At the DFT-HSE06 level, an N vacancy with added F near the interface of Si3N4 on the polar faces of GaN (1.4 Å into the GaN from interface 1, the Ga face, (0001), of GaN against Si3N4) (remark: one site in one model; this method missed its lab check) shows an isotropic part of the 69Ga hyperfine tensor at the atom with the largest spin, charge state +1 of 1674.4 MHz.